Calculated properties

ordered Ta1.5Nb0.5O3 (space group P-1) by HSE06 hybrid DFT → average distance from Ta to its 5 nearest neighbors 2.092 Å
In4Ta3NbO16 (space group C2) by r2SCAN meta-GGA → average distance from Ta to its 5 nearest neighbors 1.969 Å, average distance from Nb to its 5 nearest neighbors 1.985 Å
indium tantalum oxide InTaO4 (space group C2) by r2SCAN meta-GGA → average distance from Ta to its 5 nearest neighbors 1.974 Å